{"compound": "Y₂O₂(O₂)", "space_group": "No. 164", "method": "hybrid DFT (HSE06)", "computed bandgap [eV]": 4.79}
{"compound": "Ce2N2S", "space_group": "P-3m1", "method": "DFT (r2SCAN)", "total magnetic moment per atom [μB per atom]": 0.00}
{"compound": "Y2Cu2In", "space_group": "P4/mbm", "method": "DFT (r2SCAN)", "solar absorptance α_s (flat surface) [%]": 41, "LSPR quality factor −ε′/ε″ (λ = 300 nm)": 0.48, "300 nm reflectivity [%]": 51, "visible light transmission (VLT) at 10 nm film thickness [%]": 34}
{"compound": "Ca₂ThAs₂Br₂", "space_group": "No. 166", "system": "carriers: electrons", "method": "a calculation of masses (PBEsol's bands fitted to HSE06's, without spin-orbit coupling)", "smallest principal electron effective mass (HSE06) [m₀]": 0.39, "HSE06 electron effective mass along the heaviest direction [m₀]": 2.20, "conduction-band DOS effective mass from HSE06 [m₀]": 1.69, "assured DOS mass m_d* for electrons from HSE06 [m₀]": 1.69, "HSE06 Fermi surface complexity factor for electrons": 5.6, "assured electron Fermi-surface complexity factor N_v*K* at the HSE06 level": 5.6}
{"compound": "Sn₅S₂Br₆", "space_group": "No. 12", "method": "r2SCAN+rVV10", "ρ [g/cm3]": 4.90, "formation energy with respect to competing phases [meV atom⁻¹]": 12, "cohesive energy [eV atom⁻¹]": 3.22}
{"compound": "κ-Na₂Si₂O₅", "method": "DFT (r2SCAN)", "phonon thermal conductivity κ_ph in the direction where it is highest, from the Boltzmann equation with r2SCAN at 300 K [W m-1 K-1]": 4.58, "phonon mean free path at 50% cumulative lattice thermal conductivity at 300 K (BTE, r2SCAN) [nm]": 13.6, "isotope-pure κ_ph at T = 300 K, averaged over directions (BTE, r2SCAN) [W m-1 K-1]": 3.14, "four-phonon contribution to the total scattering rate of heat-carrying phonons at 300 K (BTE, r2SCAN) [%]": 13}
{"compound": "BePdS₂", "space_group": "No. 115", "system": "start: r²SCAN", "method": "G₀W₀@r2SCAN", "lowest direct QP gap from one-shot GW starting from r2SCAN [eV]": 1.60, "lowest direct bandgap relative to the fundamental bandgap (one-shot GW from r2SCAN) [eV]": 0.00}
{"compound": "LiRhSeS", "space_group": "No. 156", "method": "DFT (r2SCAN)", "formation enthalpy [eV atom⁻¹]": -0.91}
{"compound": "Be2Al2S5", "space_group": "P1", "method": "DFT (r2SCAN)", "total magnetic moment per atom [μB per atom]": 0.00}
{"compound": "KTaW2O9", "space_group": "C2", "method": "DFT (r2SCAN)", "ρ [g/cm3]": 6.52, "formation energy with respect to competing phases [meV atom⁻¹]": -1, "cohesive energy [eV atom⁻¹]": 6.44}
{"compound": "Zr₂SbP", "space_group": "No. 194", "method": "DFT (r2SCAN)", "ρ [g/cm3]": 6.53, "formation energy with respect to competing phases [meV atom⁻¹]": -103, "cohesive energy [eV atom⁻¹]": 5.62, "total density of states (TDOS) at E_F [per eV per atom]": 0.25}
{"compound": "pyrite-type ZnSe2", "space_group": "Pa-3", "method": "DD-r2SCANH with spin-orbit coupling", "lowest direct band-to-band transition energy minus band gap in DD-r2SCANH [eV]": 0.16}
{"compound": "Rh3Te4", "space_group": "C2/m", "system": "element: Te", "method": "r2SCAN+rVV10, harmonic", "RMS displacement of Te along one axis at 298 K (r2SCAN+rVV10) [Å]": 0.078}
{"compound": "Ca₂MnZnSb₂F₂", "space_group": "No. 115", "method": "DFT (r2SCAN)", "remark": "or more", "largest principal effective mass of holes [m₀]": 50}
{"compound": "LiYPb", "space_group": "No. 187", "method": "DFT (r2SCAN)", "unscreened plasma frequency ω_p from the r²SCAN functional [eV]": 2.12, "ρ(300 K) for 8 nm × 8 nm wire from r2SCAN [μΩ cm]": 98.4, "ρ_ph(77 K) from Ziman's formula with r2SCAN [μΩ cm]": 13.67, "phonon-limited (1/ρ)(dρ/dT) at T = 300 K [% per K]": 0.35, "electron transport lifetime τ_tr at 300 K (Drude model, r2SCAN) [fs]": 16.2, "r2SCAN electrical resistivity anisotropy ratio (max/min)": 1.77}
{"compound": "Ga₂IBr₄Cl₃", "space_group": "No. 3", "method": "DFT (r2SCAN)", "principal component of the electric field gradient at the iodine nucleus [10²¹ V/m²]": 200.86, "field-gradient asymmetry (V_xx − V_yy)/V_zz at the I nucleus": 0.01, "frequency of the upper ¹²⁷I NQR line [MHz]": 1002.4}
{"compound": "Dy₃BiGe₃S₁₂", "space_group": "No. 161", "system": "temperature: 300", "method": "Boltzmann equation in PET-OMat, on a structure that the potential relaxed and DFT didn't", "relative coherence contribution to the lattice thermal conductivity at 300 K (BTE, machine-learned potential) [%]": 68, "four-phonon scattering rate normalized to the total rate for heat-carrying phonons at 300 K (BTE with MLP force constants) [%]": 10, "phonon mean free path at 50% cumulative lattice thermal conductivity at 300 K (BTE, machine-learning potential) [nm]": 1.0}
{"compound": "LaIO₄", "space_group": "No. 20", "method": "r2SCAN+rVV10", "formation enthalpy [eV atom⁻¹]": -1.89}
{"compound": "B2 LuCu", "method": "DFT (PBEsol)", "electron–phonon coupling constant times mean square phonon energy [meV²]": 45, "Allen–Dynes logarithmic average frequency [meV]": 10.9}
{"compound": "Sc2HgH2", "space_group": "I4/mmm", "method": "DFT (r2SCAN)", "bulk resistivity at room temperature [μΩ cm]": 32.5}
{"compound": "Sr2BeO3", "space_group": "C2/m", "method": "DFT (r2SCAN)", "total magnetic moment per atom [μB per atom]": 0.00}
{"compound": "SrSnSe2", "space_group": "C2/c", "method": "r2SCAN+rVV10", "volume [Å3/atom]": 29.7}
{"compound": "LiZr₃SbTe₃", "space_group": "No. 11", "method": "r2SCAN+rVV10", "largest intraband plasma frequency [eV]": 1.42, "ω_p,max/ω_p,mid": 1.1}
{"compound": "LiAcSb2Se", "space_group": "P4/nmm", "method": "r2SCAN+rVV10", "computed bandgap [eV]": 0.00}